Relaxed structures from a DFT study of Sb on Al's site at the Al core of the 90° Shockley partial in AlSb (F-43m)

They can include metastable forms and reference structures, such as a clean host or a free molecule. Learned potentials proposed many of the starting structures, and made any amorphous part.

The defect in the dipole's cell (Al287Sb289, charge -2), relaxed in r2SCAN:
576
Lattice="21.3824 -21.4636 0.0156 23.9224 21.4636 -0.0279 0 0 17.4789" pbc="T T T"
Sb 22.235 -18.343 0.023
Al 24.727 -17.434 0.019
Sb 17.07 -14.762 0.027
Sb 24.622 -14.759 0.015
Al 19.593 -13.86 0.026
Al 27.104 -13.815 0.006
Sb 11.964 -11.187 0.033
Sb 19.565 -11.178 0.024
Sb 27.069 -11.16 0.005
Al 14.51 -10.292 0.012
Al 22.089 -10.282 0.017
Sb 29.577 -7.658 -0.002
Sb 22.129 -7.603 0.019
Al 32.088 -6.837 0.02
Al 9.402 -6.657 0.028
Al 17.111 -6.706 0.018
Al 24.651 -6.696 0.01
Sb 32.12 -4.206 0.019
Sb 39.424 -4.061 0.044
Sb 17.258 -4.03 0.021
Sb 24.785 -4.02 0.01
Al 4.165 -3.113 0.013
Al 19.816 -3.132 0.012
Al 27.308 -3.107 -0.001
Sb 34.186 -0.662 0.008
Sb 20.168 -0.467 0.005
Sb 41.55 -0.461 0.018
Al 1.228 0.45 0.03
Al 8.531 0.546 0.03
Sb 23.034 3.126 0
Sb 38.573 3.075 0.028
Sb 15.624 3.234 -0.008
Al 25.577 4.033 0
Al 41.089 4.018 0.01
Al 18.117 4.071 0.004
Sb 33.335 6.612 0.023
Sb 18.2 6.729 0.004
Sb 25.696 6.712 0.002
Al 20.701 7.618 0
Al 28.237 7.595 0.006
Al 35.873 7.56 0.014
Sb 20.724 10.287 0.003
Sb 28.275 10.281 0.003
Al 15.716 11.139 0.018
Al 23.229 11.189 -0.003
Al 30.811 11.177 0.018
Sb 23.186 13.864 -0.005
Sb 30.793 13.871 0.004
Al 18.155 14.738 0.011
Al 25.697 14.761 -0.007
Sb 25.577 17.436 -0.015
Al 20.509 18.334 0.003
Al 34.576 -3.262 0.089
Sb 3.782 -0.445 0.087
Al 38.976 0.388 0.132
Al 33.316 3.888 0.055
Sb 15.68 13.796 0.051
Al 15.079 0.634 0.312
Al 12.69 0.656 1.361
Al 26.438 0.468 2.142
Sb 11.936 3.172 2.051
Al 14.383 4.147 2.145
Al 9.475 7.643 2.119
Sb 18.481 -18.334 2.21
Al 20.986 -17.428 2.21
Sb 20.87 -14.753 2.206
Sb 28.356 -14.692 2.179
Al 15.757 -13.906 2.213
Al 23.379 -13.856 2.2
Sb 15.758 -11.206 2.212
Sb 23.341 -11.181 2.199
Sb 30.831 -11.172 2.165
Al 33.355 -10.356 2.182
Al 18.294 -10.29 2.213
Al 25.846 -10.271 2.196
Al 10.704 -10.237 2.219
Sb 33.343 -7.717 2.184
Sb 18.342 -7.6 2.222
Sb 25.875 -7.601 2.195
Sb 10.739 -7.518 2.214
Al 35.811 -6.767 2.246
Al 13.344 -6.728 2.217
Al 20.883 -6.704 2.208
Al 28.388 -6.72 2.183
Sb 5.481 -3.99 2.213
Sb 21.027 -4.024 2.217
Sb 28.487 -4.049 2.182
Al 30.998 -3.173 2.179
Al 23.565 -3.111 2.194
Al 38.212 -3.057 2.22
Sb 31.338 -0.506 2.164
Sb 37.56 -0.478 2.212
Sb 23.884 -0.441 2.192
Al 19.037 0.437 2.226
Al 42.802 0.459 2.171
Sb 4.591 3.124 2.188
Sb 19.297 3.112 2.189
Sb 26.839 3.131 2.18
Al 37.197 3.876 2.212
Al 21.807 4.027 2.189
Al 29.429 3.988 2.177
Al 7.036 4.119 2.157
Sb 37.14 6.603 2.194
Sb 21.928 6.704 2.185
Sb 29.512 6.682 2.186
Sb 14.453 6.789 2.178
Al 32.075 7.542 2.215
Al 16.964 7.613 2.186
Al 24.445 7.614 2.185
Sb 16.973 10.269 2.195
Sb 24.486 10.293 2.184
Sb 32.102 10.259 2.199
Al 19.467 11.174 2.185
Al 27.009 11.194 2.185
Sb 19.422 13.841 2.184
Sb 26.984 13.877 2.181
Al 21.915 14.748 2.18
Al 29.511 14.788 2.188
Sb 21.794 17.416 2.171
Al 24.28 18.327 2.169
Sb 23.942 20.998 2.174
Sb 13.584 -4.106 2.273
Sb 35.782 -4.11 2.296
Al 16.092 -3.119 2.25
Al 7.993 -3.009 2.267
Sb 16.546 -0.469 2.258
Al 5.086 0.469 2.257
Sb 34.574 2.974 2.27
Sb 7.688 -0.336 2.396
Al 33.958 0.331 2.427
Sb 12.761 -0.437 3.897
Al 39.056 0.412 4.193
Sb 32.095 -4.257 4.341
Al 12.233 -3.048 4.29
Al 30.095 0.436 4.278
Sb 15.55 3.103 4.309
Al 10.739 4.125 4.261
Sb 10.724 6.78 4.29
Sb 22.246 -18.336 4.394
Al 24.742 -17.43 4.392
Sb 17.079 -14.764 4.392
Sb 24.626 -14.758 4.384
Al 19.6 -13.863 4.39
Al 27.119 -13.846 4.38
Sb 11.963 -11.201 4.4
Sb 19.572 -11.184 4.391
Sb 27.075 -11.184 4.377
Al 14.512 -10.305 4.419
Al 22.093 -10.285 4.385
Al 29.582 -10.319 4.356
Sb 29.577 -7.669 4.365
Sb 14.555 -7.618 4.428
Sb 22.135 -7.609 4.386
Al 32.098 -6.885 4.363
Al 17.096 -6.682 4.418
Al 24.652 -6.695 4.378
Al 9.461 -6.541 4.393
Sb 39.465 -4.066 4.363
Sb 24.783 -4.023 4.377
Sb 9.511 -3.808 4.378
Al 4.135 -3.13 4.388
Al 19.823 -3.115 4.428
Al 27.305 -3.124 4.363
Sb 3.77 -0.459 4.379
Sb 27.581 -0.454 4.353
Sb 41.613 -0.458 4.352
Al 15.256 0.414 4.402
Al 1.245 0.459 4.368
Al 22.693 0.464 4.408
Sb 23.044 3.131 4.374
Sb 30.672 3.075 4.386
Sb 38.591 3.083 4.375
Sb 8.239 3.275 4.352
Al 18.053 4.004 4.363
Al 25.585 4.039 4.362
Al 41.104 4.022 4.362
Sb 33.331 6.6 4.421
Sb 18.17 6.679 4.367
Sb 25.707 6.721 4.366
Al 35.873 7.548 4.378
Al 13.221 7.642 4.361
Al 20.676 7.587 4.367
Al 28.248 7.614 4.362
Sb 13.216 10.287 4.369
Sb 20.71 10.26 4.364
Sb 28.297 10.307 4.365
Al 15.725 11.142 4.376
Al 23.216 11.172 4.368
Al 30.836 11.219 4.37
Sb 15.699 13.794 4.387
Sb 23.177 13.847 4.364
Sb 30.847 13.928 4.364
Al 18.175 14.734 4.368
Al 25.686 14.746 4.364
Sb 25.556 17.42 4.358
Al 20.546 18.335 4.357
Sb 17.263 -3.995 4.474
Al 34.528 -3.31 4.516
Sb 20.145 -0.446 4.468
Al 33.315 3.876 4.451
Al 8.819 0.684 4.68
Sb 34.088 -0.687 5.003
Al 11.184 0.637 5.754
Sb 31.439 -0.655 6.296
Sb 11.912 3.154 6.421
Sb 30.835 -11.176 6.538
Al 30.992 -3.277 6.516
Al 38.24 -3.169 6.547
Al 7.994 -3.062 6.543
Sb 38.006 -0.485 6.456
Al 42.834 0.463 6.525
Al 14.405 4.033 6.506
Al 29.397 4.026 6.541
Sb 14.439 6.702 6.528
Al 9.483 7.63 6.491
Al 16.942 7.586 6.548
Al 19.465 11.15 6.548
Sb 19.431 13.815 6.538
Sb 26.971 13.856 6.547
Al 21.92 14.744 6.55
Al 29.495 14.76 6.542
Sb 21.806 17.417 6.542
Al 24.293 18.333 6.547
Sb 23.995 21.012 6.548
Sb 18.47 -18.337 6.581
Al 20.981 -17.435 6.581
Sb 20.866 -14.757 6.578
Sb 28.363 -14.708 6.571
Al 15.807 -13.879 6.587
Al 23.377 -13.861 6.571
Sb 15.793 -11.2 6.593
Sb 23.339 -11.185 6.571
Al 18.319 -10.286 6.581
Al 25.844 -10.273 6.558
Al 33.347 -10.323 6.567
Al 10.701 -10.24 6.578
Sb 33.342 -7.676 6.571
Sb 18.369 -7.606 6.584
Sb 25.872 -7.606 6.562
Sb 10.714 -7.524 6.578
Al 35.851 -6.838 6.603
Al 20.905 -6.708 6.578
Al 28.388 -6.739 6.551
Al 13.271 -6.61 6.574
Sb 35.824 -4.192 6.642
Sb 28.472 -4.076 6.551
Sb 5.476 -4.027 6.554
Sb 21.069 -4.035 6.593
Sb 13.33 -3.898 6.587
Al 23.598 -3.112 6.576
Al 15.945 -3.044 6.628
Sb 7.38 -0.442 6.633
Sb 23.927 -0.446 6.576
Al 4.891 0.452 6.601
Al 18.825 0.451 6.632
Al 26.449 0.485 6.552
Sb 4.599 3.13 6.561
Sb 19.27 3.11 6.556
Sb 26.826 3.147 6.555
Al 21.795 4.018 6.553
Al 37.296 3.996 6.569
Al 7.066 4.095 6.567
Sb 21.921 6.698 6.553
Sb 29.498 6.711 6.555
Sb 37.196 6.686 6.564
Al 24.442 7.602 6.551
Al 32.055 7.582 6.572
Sb 16.964 10.249 6.556
Sb 24.481 10.281 6.552
Sb 32.091 10.286 6.561
Al 27.005 11.175 6.551
Sb 34.756 3.06 6.653
Sb 16.212 -0.368 6.767
Al 35.544 0.472 6.899
Sb 11.147 -0.432 8.284
Al 11.801 -3.028 8.649
Al 30.367 0.448 8.592
Al 39.15 0.427 8.65
Al 10.749 4.099 8.619
Al 27.119 -13.802 8.738
Sb 27.093 -11.14 8.74
Al 29.605 -10.267 8.718
Sb 14.548 -7.576 8.739
Sb 29.629 -7.603 8.735
Sb 32.205 -4.077 8.745
Sb 39.476 -4.124 8.715
Al 27.34 -3.106 8.738
Sb 20.169 -0.461 8.748
Sb 41.665 -0.471 8.719
Sb 27.769 -0.444 8.662
Al 22.701 0.464 8.743
Sb 8.301 3.128 8.718
Sb 23.032 3.131 8.743
Sb 30.708 3.11 8.699
Sb 15.635 3.259 8.73
Al 25.576 4.036 8.742
Al 18.126 4.086 8.741
Sb 18.202 6.742 8.738
Sb 25.693 6.714 8.743
Sb 10.714 6.755 8.67
Al 13.221 7.602 8.71
Al 20.703 7.624 8.739
Al 28.234 7.594 8.747
Al 35.878 7.572 8.743
Sb 13.216 10.252 8.719
Sb 20.723 10.291 8.74
Sb 28.269 10.279 8.744
Al 15.724 11.114 8.748
Al 23.231 11.188 8.738
Al 30.803 11.173 8.749
Sb 23.187 13.861 8.737
Sb 30.774 13.861 8.738
Al 18.186 14.681 8.725
Al 25.699 14.757 8.735
Sb 25.585 17.431 8.73
Al 20.545 18.312 8.726
Sb 22.248 -18.339 8.766
Al 24.742 -17.43 8.757
Sb 17.08 -14.77 8.775
Sb 24.636 -14.752 8.753
Al 19.601 -13.861 8.766
Sb 11.963 -11.176 8.77
Sb 19.575 -11.18 8.769
Al 14.505 -10.273 8.758
Al 22.098 -10.281 8.759
Sb 22.144 -7.602 8.765
Al 9.374 -6.666 8.762
Al 17.103 -6.695 8.761
Al 24.664 -6.69 8.752
Al 32.146 -6.748 8.75
Sb 9.278 -3.985 8.756
Sb 17.241 -4.017 8.764
Sb 24.814 -4.013 8.758
Al 4.176 -3.123 8.755
Al 19.808 -3.124 8.76
Sb 3.794 -0.455 8.837
Al 8.655 0.437 8.782
Al 1.252 0.455 8.791
Sb 38.588 3.077 8.761
Al 33.321 3.943 8.778
Al 41.111 4.016 8.75
Sb 33.332 6.651 8.753
Sb 15.7 13.766 8.775
Al 34.734 -3.291 8.881
Al 15.095 0.67 9.055
Sb 35.28 -0.679 9.338
Al 12.729 0.661 10.132
Sb 37.862 -0.663 10.713
Sb 13.328 -3.888 10.782
Sb 11.934 3.172 10.79
Al 9.469 7.653 10.843
Al 20.993 -17.426 10.949
Sb 20.875 -14.753 10.946
Sb 28.359 -14.704 10.902
Al 15.758 -13.904 10.95
Al 23.384 -13.853 10.936
Sb 15.761 -11.201 10.944
Sb 23.352 -11.179 10.937
Sb 30.826 -11.163 10.898
Al 33.349 -10.352 10.916
Al 25.856 -10.262 10.929
Sb 33.336 -7.708 10.922
Sb 25.893 -7.592 10.932
Sb 10.712 -7.516 10.946
Al 20.888 -6.701 10.945
Al 28.407 -6.706 10.921
Al 13.269 -6.597 10.883
Sb 21.036 -4.02 10.95
Sb 28.519 -4.032 10.923
Al 38.263 -3.301 10.923
Al 31.036 -3.164 10.933
Al 15.978 -3.068 10.922
Al 23.58 -3.104 10.932
Sb 31.339 -0.488 10.854
Sb 23.939 -0.438 10.921
Al 26.518 0.461 10.877
Al 42.791 0.462 10.926
Sb 4.6 3.123 10.924
Sb 19.298 3.123 10.928
Sb 26.85 3.13 10.915
Al 37.182 3.886 10.933
Al 21.809 4.035 10.932
Al 29.439 3.98 10.925
Al 7.052 4.1 10.864
Al 14.382 4.147 10.886
Sb 37.137 6.611 10.926
Sb 21.926 6.711 10.928
Sb 29.515 6.678 10.923
Sb 14.453 6.788 10.919
Al 16.966 7.608 10.927
Al 24.445 7.614 10.929
Sb 16.975 10.261 10.936
Sb 24.483 10.293 10.928
Sb 32.095 10.273 10.934
Al 19.469 11.168 10.929
Al 27.008 11.19 10.928
Sb 19.424 13.834 10.932
Sb 26.978 13.873 10.926
Al 21.917 14.741 10.924
Al 29.504 14.783 10.927
Sb 21.788 17.412 10.918
Al 24.274 18.324 10.907
Sb 23.928 20.996 10.921
Sb 18.486 -18.335 10.954
Al 18.298 -10.287 10.95
Al 10.7 -10.233 10.957
Sb 18.345 -7.596 10.957
Al 35.841 -6.881 10.999
Sb 5.487 -3.996 10.951
Al 8.011 -3.036 10.975
Sb 16.547 -0.446 10.997
Al 19.042 0.448 10.964
Al 5.089 0.466 10.995
Sb 34.537 3.047 11.008
Al 32.069 7.563 10.952
Sb 35.815 -4.244 11.082
Sb 7.686 -0.361 11.127
Al 33.823 0.45 11.221
Sb 12.764 -0.392 12.674
Al 12.149 -2.987 13.005
Sb 41.484 -0.464 13.047
Al 10.72 4.16 12.978
Sb 10.714 6.807 13.017
Sb 22.244 -18.336 13.133
Al 24.738 -17.426 13.122
Sb 17.068 -14.772 13.129
Sb 24.626 -14.755 13.12
Al 19.595 -13.869 13.128
Al 27.119 -13.842 13.101
Sb 11.965 -11.186 13.135
Sb 19.571 -11.188 13.127
Sb 27.077 -11.179 13.109
Al 14.499 -10.251 13.116
Al 22.095 -10.287 13.12
Al 29.584 -10.311 13.095
Sb 29.582 -7.658 13.106
Sb 22.14 -7.609 13.121
Sb 14.524 -7.542 13.092
Al 32.1 -6.859 13.106
Al 17.085 -6.667 13.139
Al 24.658 -6.693 13.113
Al 9.451 -6.542 13.132
Sb 32.117 -4.225 13.103
Sb 17.198 -3.978 13.141
Sb 24.798 -4.019 13.111
Sb 9.473 -3.806 13.129
Al 4.111 -3.129 13.11
Al 19.786 -3.107 13.128
Al 27.322 -3.113 13.106
Sb 3.741 -0.458 13.107
Sb 27.658 -0.448 13.102
Al 30.215 0.403 13.098
Al 38.889 0.433 13.05
Al 1.213 0.457 13.117
Al 22.716 0.46 13.131
Sb 15.553 3.113 13.053
Sb 23.048 3.129 13.11
Sb 30.684 3.073 13.134
Sb 38.553 3.101 13.108
Sb 8.222 3.304 13.085
Al 18.057 4.01 13.106
Al 25.593 4.031 13.104
Al 41.095 4.009 13.099
Sb 18.17 6.685 13.113
Sb 25.71 6.715 13.105
Al 13.219 7.644 13.098
Al 20.675 7.594 13.113
Al 28.253 7.605 13.106
Al 35.877 7.561 13.119
Sb 13.212 10.288 13.103
Sb 20.706 10.268 13.116
Sb 28.297 10.299 13.107
Al 15.73 11.111 13.129
Al 23.213 11.174 13.113
Al 30.835 11.217 13.116
Sb 23.17 13.849 13.114
Sb 30.84 13.927 13.107
Al 18.175 14.708 13.126
Al 25.68 14.746 13.109
Sb 25.536 17.419 13.098
Al 20.529 18.332 13.099
Sb 39.46 -4.09 13.159
Al 34.565 -3.292 13.239
Sb 20.158 -0.444 13.194
Al 15.27 0.428 13.153
Al 33.298 3.937 13.206
Sb 33.326 6.645 13.16
Sb 15.708 13.754 13.162
Al 8.786 0.712 13.383
Sb 34.141 -0.677 13.585
Al 11.144 0.759 14.426
Sb 11.905 3.236 15.143
Sb 13.402 -3.966 15.179
Al 7.919 -3.019 15.237
Sb 31.493 -0.647 15.202
Al 14.412 4.05 15.248
Al 9.478 7.631 15.23
Sb 18.45 -18.343 15.32
Al 20.967 -17.442 15.317
Sb 20.857 -14.763 15.317
Sb 28.349 -14.683 15.303
Al 15.801 -13.858 15.315
Al 23.37 -13.865 15.308
Sb 15.781 -11.171 15.297
Sb 23.333 -11.188 15.309
Sb 30.829 -11.179 15.278
Al 18.315 -10.279 15.31
Al 25.84 -10.279 15.294
Al 33.342 -10.33 15.301
Al 10.701 -10.246 15.323
Sb 33.325 -7.689 15.31
Sb 18.361 -7.599 15.305
Sb 25.867 -7.61 15.3
Sb 10.712 -7.526 15.313
Al 35.828 -6.837 15.349
Al 13.276 -6.657 15.307
Al 20.899 -6.705 15.305
Al 28.38 -6.735 15.292
Sb 28.468 -4.069 15.296
Sb 5.432 -4.027 15.28
Sb 21.043 -4.03 15.299
Al 30.992 -3.267 15.294
Al 38.19 -3.175 15.33
Al 23.582 -3.115 15.297
Sb 23.934 -0.451 15.304
Sb 37.92 -0.497 15.317
Sb 7.342 -0.402 15.343
Al 42.709 0.443 15.276
Al 4.856 0.462 15.322
Al 26.462 0.473 15.288
Sb 4.58 3.138 15.295
Sb 19.272 3.109 15.296
Sb 26.832 3.138 15.296
Al 21.798 4.015 15.291
Al 29.407 4.01 15.3
Al 37.274 4.008 15.329
Al 7.032 4.131 15.289
Sb 14.443 6.716 15.269
Sb 21.922 6.695 15.293
Sb 29.503 6.699 15.299
Sb 37.196 6.697 15.304
Al 16.947 7.59 15.298
Al 24.444 7.599 15.29
Al 32.056 7.58 15.332
Sb 16.966 10.25 15.317
Sb 24.482 10.278 15.292
Sb 32.091 10.285 15.308
Al 19.461 11.165 15.302
Al 27.006 11.173 15.292
Sb 19.418 13.833 15.314
Sb 26.973 13.854 15.288
Al 21.907 14.757 15.296
Al 29.496 14.761 15.287
Sb 21.781 17.433 15.296
Al 24.272 18.341 15.287
Sb 23.912 21.015 15.278
Sb 35.779 -4.198 15.396
Al 15.983 -3.044 15.356
Al 18.84 0.449 15.366
Sb 34.741 3.089 15.365
Sb 16.227 -0.371 15.505
Al 35.455 0.488 15.522
Sb 10.994 -0.175 16.95
Sb 27.697 -0.446 17.447
Al 30.296 0.402 17.388
Al 10.735 4.108 17.366
Sb 10.711 6.763 17.414
Al 29.582 -10.309 17.464
Sb 14.561 -7.604 17.475
Sb 9.107 -3.975 17.46
Sb 11.837 -2.943 17.468
Al 22.696 0.46 17.469
Sb 30.696 3.075 17.461
Sb 8.253 3.212 17.457
Al 13.219 7.608 17.451
Sb 13.215 10.257 17.458
